Crystal & Case & Functional & Remark & IR intensity per cell from the dynamic dipole normal to the surface [km/mol] \\
\hline
otherwise hydrogen-terminated Si(110) surface & band of the bend of SiH bonded to three Si (the lower in wavenumber of 2 such; one mode per cell) at the reacting site after the step Si2H5* → SiH* + SiH4(g) (at two bonded surface atoms (Si-Si2H5 and Si-H)), in-plane cell area of 1.3 nm² & r2SCAN+rVV10 & not checked against measurements; the product may have lower forms & 1.0 \\
pristine Mo(110) & band of the symmetric C-H stretch of CH3 bonded to Si (one mode per cell) at the reacting site after the step SiMe3(NMe2) → SiMe3* + NMe2*, in-plane cell area of 1.1 nm² & rev-vdW-DF2 & not checked against measurements; the product may have lower forms & 12 \\
α-quartz SiO$_2$(0001) with 9.7 geminal silanols per nm² & band of the Si-O stretch of OH bonded to Si (mixed with the motion of the slab's own bonds; the higher in wavenumber of 2 such; one mode per cell) at the reacting site after the step O-H* + SiMe3(NMe2) → O-SiMe3* + HNMe2, in-plane cell area of 1.4 nm² & PBEsol & not checked against measurements; the product may have lower forms & 16 \\
pristine Al(111) & band of the Si-Al stretch of Al bonded to two Al, C, N and Si (one mode per cell) at the reacting site after the step SiMe3* → SiMe2* + Me* (earlier: SiMe3(NMe2) dissociates at its bond to NMe2), in-plane cell area of 1.1 nm² & rev-vdW-DF2 & not checked against measurements; the product may have lower forms & 0.1 \\
InGaZnO$_4$ (amorphous, surface OH: 6.9 nm⁻²) & band of the bend of OH bonded to Ga (the lower in wavenumber of 2 such; one mode per cell) at the reacting site after the step O-GaMe2* + H2O → O-GaMe(OH)* + CH4 (earlier: GaMe3 binds at O-H and loses Me as CH4), in-plane cell area of 1.2 nm² & rev-vdW-DF2 & not checked against measurements; one small patch, and a learned potential made the glass; the product may have lower forms & 10 \\
surface-hydroxylated α-Al$_2$O$_3$(0001) with bridge-bonded OH at an areal density of 15.3 nm⁻² & band of the bend of OH bonded to two Al and Ru (the higher in wavenumber of 2 such; one mode per cell) at the reacting site after the step Ru(dmbd)(CO)3 → Ru(dmbd)(CO)2* + CO (dmbd = 2,3-dimethylbutadiene), in-plane cell area of 1.4 nm² & PBEsol & not checked against measurements; the product may have lower forms & 36 \\
NH$_2$/NH-terminated β-Si$_3$N$_4$(0001) (6.0 NH$_2$ nm⁻², 6.0 NH nm⁻²) & band of the Si-N stretch of NH2 bonded to Si (2 modes per cell) at the reacting site after the step N-H* + HfCp(NMe2)3 → N-Hf(C5H5)(NMe2)2* + HNMe2, in-plane cell area of 1.5 nm² & PBEsol & not checked against measurements; the product may have lower forms & 1.7 \\
bare Ru(0001) & band of the symmetric Ru-C stretch of CH3 bonded to three Ru (one mode per cell) at the reacting site after the step AlMe2(OiPr) → AlMe(OiPr)* + Me*, 1.0 nm² cell & PBEsol & not checked against measurements; the product may have lower forms & 0.3 \\